| Formula | Case | Functional | Remark | Result |
|---|---|---|---|---|
| graphite(0001) surface | one impact of a neutral 14 eV Ar atom, angle to normal: 45°, impact parameters: 1.26 Å and 0.43 Å (two top-layer C atoms), slab temperature: 0 K, depth origin: topmost host atom, positive downward | r2SCAN molecular dynamics | one trajectory, not a mean | projectile nearest-neighbour distance after 1.3 fs 3.47 angstrom; projectile nearest-neighbour distance after 9.2 fs 3.01 angstrom; projectile nearest-neighbour distance after 17.2 fs 2.53 angstrom; projectile nearest-neighbour distance after 25.6 fs 2.10 angstrom; projectile nearest-neighbour distance after 33.1 fs 2.06 angstrom; projectile nearest-neighbour distance after 35.2 fs 2.11 angstrom |
| uncovered W(100) substrate | one impact of a neutral 25 eV He atom, incident along the normal, on a line that passes 0.35 Å from W 1.5 Å below the top and 1.87 Å from W 3.1 Å below the top, slab at 0 K, depths below the host's highest atom, negative above it | r2SCAN molecular dynamics | one trajectory, not a mean | projectile nearest-neighbour distance after 0.4 fs 3.50 angstrom; projectile nearest-neighbour distance after 2.3 fs 3.01 angstrom; projectile nearest-neighbour distance after 4.1 fs 2.59 angstrom; projectile nearest-neighbour distance after 6.1 fs 2.28 angstrom; projectile nearest-neighbour distance after 8.1 fs 1.71 angstrom; projectile nearest-neighbour distance after 10.2 fs 1.12 angstrom |
| rearranged form of amorphous SiO2 with F | one impact of a neutral 5 eV Cl atom, incident along the normal, aimed at a point 0.1 Å from the highest Si atom, on a line that passes 0.89 Å from F 0.8 Å above the top and 0.10 Å from Si 0.4 Å below the top, slab at 0 K, depths below the host's highest atom, negative above it | r2SCAN molecular dynamics | one trajectory, not a mean; a learned potential made the glass | projectile nearest-neighbour distance after 112.4 fs 2.19 angstrom; projectile nearest-neighbour distance after 154.3 fs 2.47 angstrom; projectile nearest-neighbour distance after 190.3 fs 2.75 angstrom; projectile nearest-neighbour distance after 217.3 fs 3.35 angstrom |
| fluorinated (-111) surface of monoclinic HfO2 with 18.3 fluorine atoms per square nanometer | one impact of a neutral 25 eV H atom, target at 0 K, bombarded at normal incidence, line of incidence 1.14 Å from F (1.0 Å above the surface) and 1.30 Å from Hf (0.5 Å deep), depth zero at the highest host atom, negative on the vacuum side | r2SCAN molecular dynamics | one trajectory, not a mean | projectile nearest-neighbour distance after 0.1 fs 2.82 angstrom; projectile nearest-neighbour distance after 1 fs 2.26 angstrom; projectile nearest-neighbour distance after 2 fs 1.75 angstrom; projectile nearest-neighbour distance after 2.9 fs 1.34 angstrom; projectile nearest-neighbour distance after 3.8 fs 1.18 angstrom; projectile nearest-neighbour distance after 4.8 fs 1.35 angstrom |
| NH2- and NH-terminated a-Si3N4 (rearranged structure) | one impact of a neutral 15 eV Ar atom, θ = 0° from the surface normal, impact parameter b = 1.12 Å (N, depth 4.2 Å) and 0.41 Å (Si, depth 5.2 Å), T_slab = 0 K, depth = 0 at the topmost host atom, negative above | r2SCAN molecular dynamics | one trajectory, not a mean; a learned potential made the glass | projectile nearest-neighbour distance after 1.3 fs 3.00 angstrom; projectile nearest-neighbour distance after 8.8 fs 2.59 angstrom; projectile nearest-neighbour distance after 16.3 fs 2.33 angstrom; projectile nearest-neighbour distance after 23.8 fs 2.29 angstrom; projectile nearest-neighbour distance after 31.3 fs 2.42 angstrom; projectile nearest-neighbour distance after 38.8 fs 2.37 angstrom |
| uncovered Pt(111) substrate | one impact of a neutral 4 eV Xe atom, angle to normal: 45°, impact parameters: 1.40 Å and 1.12 Å (two top-layer Pt atoms), slab temperature: 0 K, depth origin: topmost host atom, positive downward | r2SCAN molecular dynamics | one trajectory, not a mean | projectile nearest-neighbour distance after 160.8 fs 2.45 angstrom; projectile nearest-neighbour distance after 172.8 fs 2.45 angstrom; projectile nearest-neighbour distance after 244.8 fs 2.98 angstrom; projectile nearest-neighbour distance after 316.8 fs 3.57 angstrom; projectile nearest-neighbour distance after 352.8 fs 4.02 angstrom; projectile nearest-neighbour distance after 424.8 fs 4.57 angstrom |
| Br-Si(100)(2×1) with one Si-Br bond on each dimer atom | one impact of a neutral 25 eV Ar atom, incident along the normal, aimed at a point 0.1 Å from the highest atom, which is Br, on a line that passes 0.10 Å from Br 2.1 Å above the top and 0.70 Å from Si at the top, slab at 0 K, depths below the host's highest atom, negative above it | r2SCAN molecular dynamics | one trajectory, not a mean | projectile nearest-neighbour distance after 1.2 fs 3.88 angstrom; projectile nearest-neighbour distance after 7.1 fs 3.23 angstrom; projectile nearest-neighbour distance after 13 fs 2.58 angstrom; projectile nearest-neighbour distance after 19.2 fs 1.95 angstrom; projectile nearest-neighbour distance after 26.8 fs 1.56 angstrom; projectile nearest-neighbour distance after 33.9 fs 1.99 angstrom |
| bare Cu(111) | one impact of a neutral 50 eV Ar atom, incident along the normal, aimed at a point 0.1 Å from the highest Cu atom, on a line that passes 0.10 Å from Cu at the top and 1.36 Å from Cu 2.1 Å below the top, slab at 0 K, depths below the host's highest atom, negative above it | r2SCAN molecular dynamics | one trajectory, not a mean | projectile nearest-neighbour distance after 31.4 fs 2.58 angstrom; projectile nearest-neighbour distance after 44.1 fs 2.85 angstrom; projectile nearest-neighbour distance after 58.1 fs 3.24 angstrom; projectile nearest-neighbour distance after 70.9 fs 3.68 angstrom; projectile nearest-neighbour distance after 83.8 fs 4.18 angstrom |
| uncovered Mo(110) substrate | one impact of a neutral 35 eV Ar atom, incident at 90° to the surface plane, undeflected path 0.87 and 0.84 Å from Mo atoms at the top and 2.1 Å below it, respectively, target temperature 0 K, depth increasing inward from the highest host atom | r2SCAN molecular dynamics | one trajectory, not a mean | projectile nearest-neighbour distance after 29.3 fs 1.65 angstrom; projectile nearest-neighbour distance after 38.1 fs 1.84 angstrom; projectile nearest-neighbour distance after 59.6 fs 2.58 angstrom; projectile nearest-neighbour distance after 69 fs 3.27 angstrom; projectile nearest-neighbour distance after 78.2 fs 3.76 angstrom; projectile nearest-neighbour distance after 96.6 fs 4.63 angstrom |
| single-layer MoS2 | one impact of a neutral 25 eV H atom, normal incidence, impact parameters 1.44 and 1.89 Å to two top-layer S atoms, slab at 0 K, depth measured from the topmost host atom, positive inward | r2SCAN molecular dynamics | one trajectory, not a mean | projectile nearest-neighbour distance after 0.1 fs 3.02 angstrom; projectile nearest-neighbour distance after 1 fs 2.49 angstrom; projectile nearest-neighbour distance after 1.9 fs 2.01 angstrom; projectile nearest-neighbour distance after 2.9 fs 1.63 angstrom; projectile nearest-neighbour distance after 3.8 fs 1.43 angstrom; projectile nearest-neighbour distance after 4.7 fs 1.50 angstrom |